crystal  symmetry  theory  ∂Eg/∂p [meV/GPa]  calculated ∂Eg/∂(ln V) [eV]  calculated direct-gap volume deformation potential aV [eV]  bulk modulus [GPa]
Ba3Ca2Si2N6  C2/c  r2SCAN meta-GGA  34.0  -2.81  -3.07  82.6